First-principles data

Hf3Al5 in No. 47 by HSE06 (remark: doubtful: it includes the strain energy of another functional's geometry) → formation energy -0.45 eV per atom
Y4Cu4Se3STe4 in Pm by r²SCAN → hole mass (harmonic mean over directions) 0.387 m_e